Within r2SCAN, the Ag2PdSn(11-20) surface [#156] (film 7.7 angstroms in thickness) is found to have a work function of 4.15 eV.

Within PBEsol, the ScAuSi(11-20) surface [#187] (film 6.3 angstroms in thickness) is found to have a work function of 4.41 eV.

The (100) surface of AgCoGaO3 [Pmn21] (4.0 Å film) was studied in PBE, where its work function equals 4.24 eV.

Within r2SCAN, the HfNbN2(11-20) surface [#164] (film 4.5 angstroms in thickness) is found to have a work function of 4.02 eV.